When Y2BiTe (R-3m, rhombohedral) is calculated with DFT-PBEsol, the C13 is 50.79 GPa, the C33 is 87.74 GPa, the C44 is 54.00 GPa, the Poisson's ratio (Voigt–Reuss–Hill average) is 0.277, the vL (polycrystal) is 3.842 km s⁻¹ and the transverse elastic wave velocity in the polycrystal is 2.135 km s⁻¹.